Computed values

## SiSe in P2_1/c, wavelength: 940, thickness: 600, diameter: 5, bias: 1.2, gap: HSE06, bands: hse06
HSE06, with r2SCAN's spin-orbit correction results
calculated band gap energy Eg of the photodiode material: 1.02 eV

## Fe5B3 in I4/mcm
DFT (r2SCAN) results
net magnetic moment μ: 1.45 μB per atom

## HfCuSi2 in P4/nmm
DFT (r2SCAN) results
mass per unit volume: 8.22 g/cm^3
energy relative to the most stable decomposition products: 8 meV atom⁻¹
atomization energy per atom: 5.37 eV per atom
Fermi-level density of states: 0.34 per eV per atom

## Li4CrSbO6 in C2
Boltzmann equation in r2SCAN+U results
remark: without scattering by spins
κL,max/κL,min at 300 K from the r²SCAN+U phonon BTE: 1.52
lattice thermal conductivity along the least conductive direction at 300 K (BTE, r2SCAN+U): 3.01 W m⁻¹ K⁻¹
average κ_lat (r2SCAN+U, 300 K): 3.97 W m⁻¹ K⁻¹

## Cs6HgO2 in P-31m
DFT (r2SCAN) results
principal component of the electric field gradient at the oxygen nucleus: -0.41 10²¹ V/m²
ηQ(O): 0.00
¹⁷O quadrupolar coupling constant: 0.256 MHz

## Ba2Ta2O7 in Cmcm, carriers: electrons
HSE06 without spin-orbit coupling, over all directions results
conduction-band effective mass: 1.29 m0

## RhB in P6_3/mmc
DFT (r2SCAN) results
rms electron velocity at the Fermi level: 8.42 10⁵ m/s
ħω_p,a: 4.62 eV
intraband plasma frequency for b-axis polarisation: 4.62 eV
plasma energy along the c direction: 5.26 eV

## Y3Ag2 in P4/mbm, no spin
r2SCAN+rVV10 results
cell volume per atom: 25.8 Å³/atom

## BaGeTeO6 in P-6c2
the Bethe-Salpeter equation (on r2SCAN's bands) results
BSE binding energy of the lowest singlet exciton: 1.025 eV
singlet–triplet energy gap ΔEST: 285.1 meV
polarization-maximized oscillator strength of the lowest bright excitonic transition: 0.7 per nm³
total oscillator strength of the lowest bright exciton: 0.46 per nm³
offset above S1 of the lowest singlet exciton that is not optically dark: 10 meV
splitting between the lowest singlet and the lowest bright exciton: 460 meV

## Mg2Zr3O8 in P6_3mc
r2SCANh results
total (electronic + ionic) dielectric constant: 15.9

## BaSi6N8 in Imm2
DFT (r2SCAN) results
remark: without LO-TO splitting
top zone-centre optical mode: 1138 cm⁻¹

## SnGe4Te4Se in R3m
HSE06+D3 results
net magnetic moment μ: 0.00 μB per atom